Calculations on a Zn atom (bonded to 4 O; 3.18 Å from the defect) at an O vacancy holding one H (charge +1; as H on metal; the missing O was bonded to 2 In, 1 Ga and 1 Zn; nearest metals In at 2.0 Å, Zn at 2.1 Å, Ga at 2.2 Å, In at 2.8 Å and Zn at 3.2 Å) in InGaZnO4 (amorphous) with LAK on r²SCAN geometries (remark: such values missed their lab check; a learned potential made the glass; the sign means little, as η is near 1) yield a ⁶⁷Zn quadrupole coupling constant (C_Q) of 22.0 MHz.
Calculations on the reaction CH3NC(CH3)(O)NCH3* → CH3NC(CH3)O* + CH3N* on Ru(10-11) with RPBE//rev-vdW-DF2 yield an Ea from the adsorbed reactant of 0.46 eV.
Calculations on the reaction C2H4(g) → C2H4* (addition to dangling bonds; one C atom bonds to the bare site) at a bare Si atom on otherwise H-covered 4H-SiC(0001) (a neighbouring Si bears H, 0.98 nm² cell) with r²SCAN+rVV10 yield a C–Si distance for the bond formed in the reaction, in the product of 1.92 Å.
With rev-vdW-DF2, we obtain for the reaction MoCp(CO)2(NO)* → MoCp(CO)2* + NO* on Mo(110) precovered with 1.7 (Cp) per nm² (slab area 1.75 × 10⁻¹⁴ cm² per cell) (remark: this method missed its lab check on clean surfaces' barriers; an adsorbed state may be short-lived; it may split as it lands; the barrier may be too high, as the path starts above the reactants' lowest state) an Ea from the adsorbed reactant of 0.67 eV.
With r²SCAN-D4/SMD//B3LYP-D4 with no outer waters and a literature proton hydration energy, we obtain for H⁺ dissociation from aqueous [WO2(O2)(OH)]⁻ to form [WO3(O2)]²⁻ (ligand, in any protonation state: peroxide) (remark: the same calculation in ωB97M-V/SMD missed its lab check; the method's mean absolute error on like measurements is 4.0 log units) a pKa (25 °C) of 11.3.
Calculations on charge-compensated Y/Ce co-doped polar orthorhombic Hf0.5Zr0.5O2 (Pca2_1) with Y on 6.25% and Ce on 3.12% of cation sites and vacancies on 1.56% of O sites (stress-free, single Zr15Hf14Y2CeO63 special quasirandom structure, collective polarization reversal through the nonpolar tetragonal intermediate) with HSE06 on r²SCAN+rVV10 geometries (remark: not checked against measurements) yield a polarisation switching barrier of 43.3 meV per formula unit.
With r²SCAN-D4//ωB97X-D3(BJ), we obtain for dissociative ionization of gaseous Ir(O2CH)2 by electron impact to give Ir(O2CH), rearranged O2CH⁺ and 2 outgoing electrons (remark: not checked against measurements; a ground state's spin is unsure) a thermodynamic threshold energy at 0 K of 12.72 eV.
With optB88-vdW//r²SCAN+rVV10, we obtain for the reaction O-H* + Ru(C6H6)(chd) → O-Ru(C6H6)(chd·H)* (Ru(C6H6)(chd) = (benzene)(1,3-cyclohexadiene)ruthenium) on amorphous TiO2 with 4.1 OH per nm² (1.46 nm² cell) (remark: not checked against measurements; one patch of a glass that a learned potential made) an energy of the adsorbed products relative to the separated reactants of -1.66 eV.
Calculations on the gas-phase dissociative electron attachment e⁻ + SnH2(tBu) → SnH(tBu) + H⁻ with PBE0-D3(BJ)//ωB97X-D3(BJ) (remark: not checked against measurements) yield a thermodynamic threshold energy at 0 K of 1.46 eV.
Calculations on a surface Al atom (bonded to 3 O, and to Cl of the adsorbate; 0.2 Å above the adsorbate-free surface's top heavy atom; one of 2 alike) beside intact adsorbed Si2Cl6 on bare (0001) surface of α-Al2O3 (adsorbate coverage of 0.73 per nm²) with r²SCAN+rVV10 (remark: at best metastable, as a reacted form is lower) yield an Al–O bond length of 1.70 Å and a r(Al_surf–Cl_ads) of 2.50 Å.
With r²SCAN+rVV10, we obtain for the reaction Si-O + HCl → Si-Cl + H-O of one molecule with one Si-O bond in amorphous SiO2 with one OH group to six Si (modelled as Si36O75H6) (at one 1.6 Å bond picked as typical, with the attacked Si bonded to 4 O, and the leaving O to 2 Si at an angle of 150° to the bond) (remark: not checked against measurements; the glass is a bond-switching model) a pre-reaction complex (PRC) formation energy from the free gas molecule and the empty glass host of -0.43 eV.
With transition-state theory on rev-vdW-DF2//r²SCAN+rVV10, we obtain for the reaction MoCl5 → MoCl4* + Cl* at a full inhibitor layer of acetic acid (bound by AcOH + OH* → C2H3O2* + H2O; 5.7 per nm²), less one molecule per cell, on OH-covered wurtzite CoO(0001) (5.7 bridging OH/nm²) as a model for the native oxide on Co (1.40 nm² slab cell, gas phase at 10 Pa) (remark: not checked against measurements; from a constrained structure, not a true saddle; its electronic state is in doubt; the rate leaves out the wait in a deeper state, so may be far too fast; the top may be a constrained point on the way into the layer; this method nearly closes the oxide's gap; with estimated vibrations) an Arrhenius Ea of the reaction from the adsorbed state at 400 °C of 0.51 eV, a log10[k(400 °C)/s⁻¹] for the adsorbed precursor state reacting of 9.4 and a log10 γ (γ = reaction probability per collision) at 400 °C of -0.1.